First-principles data

rev-vdW-DF2 run on PtOSe (space group P3m1, No. 156), fixed PtOTe cell finished: mean distance to the closest neighbouring atom = 2.347 angstrom, average distance from the Se site to its 6 nearest neighbors = 2.722 angstrom
PBE run on In2Sc3Al3N8 (space group Cm, No. 8), fixed In2Ga3Al3N8 cell finished: mean distance to the closest neighbouring atom = 1.940 angstrom, average distance from the Sc site to its 4 nearest neighbors = 2.032 angstrom
PBEsol run on WTeO6, atomically thin sheet finished: mean distance to the closest neighbouring atom = 1.846 angstrom, vertical distance between the top and bottom atoms = 6.473 angstrom, length of lattice vector a = 3.764 angstrom, lattice constant b = 3.765 angstrom, average distance from the Te site to its 5 nearest neighbors = 1.935 angstrom
r²SCAN run on HfSSe, atomically thin sheet, biaxial in-plane strain ε = -1% finished: mean distance to the closest neighbouring atom = 2.570 angstrom, vertical distance between the top and bottom atoms = 3.319 angstrom, minimum first-shell distance around Se = 2.650 angstrom, longest Se–neighbour distance in the first coordination sphere = 2.668 angstrom
PBE run on Cs2Au2I3Cl3 (space group Fmm2, No. 42), uniaxially strained by +2.4% along [001], zero transverse strain finished: mean distance to the closest neighbouring atom = 2.792 angstrom, minimum first-shell distance around Au = 2.318 angstrom, longest Au–neighbour distance in the first coordination sphere = 2.718 angstrom
LDA run on copper iron tin sulfide (space group Fmm2, No. 42), (100)-plane biaxial strain: +4.5%, cell clamped out of plane finished: mean distance to the closest neighbouring atom = 2.304 angstrom, minimum first-shell distance around Cu = 2.303 angstrom, longest Cu–neighbour distance in the first coordination sphere = 2.330 angstrom
r²SCAN run on TiPtSi4 (space group Amm2, No. 38), fixed TiNiSi4 cell finished: mean distance to the closest neighbouring atom = 2.493 angstrom, average distance from the Pt site to its 10 nearest neighbors = 2.627 angstrom
r2SCAN+D3(BJ) run on ruthenium(VIII) oxide (space group C2/c, No. 15) (remark: doubtful) finished: mean distance to the closest neighbouring atom = 1.688 angstrom, minimum first-shell distance around O = 1.688 angstrom, longest O–neighbour distance in the first coordination sphere = 1.689 angstrom
PBE run on InGa2AlAs4 (space group Cm, No. 8), fixed InGa2AlP4 cell finished: mean distance to the closest neighbouring atom = 2.404 angstrom, average distance from the As site to its 4 nearest neighbors = 2.434 angstrom
PBEsol run on Sr2ZrSnO6 (space group P4/mmm), on the lattice of Sr2RuSnO6 finished: mean distance to the closest neighbouring atom = 2.145 angstrom, average distance from the Zr site to its 6 nearest neighbors = 2.000 angstrom
PBEsol run on WCo2 (space group P-3m1, No. 164), fixed FeCo2 cell finished: mean distance to the closest neighbouring atom = 2.395 angstrom, average distance from the W site to its 12 nearest neighbors = 2.498 angstrom
PBE run on Ti4N4SO (space group Cm), +4.5% shear strain between [100] and [010] finished: mean distance to the closest neighbouring atom = 1.921 angstrom, minimum first-shell distance around N = 1.904 angstrom, longest N–neighbour distance in the first coordination sphere = 1.944 angstrom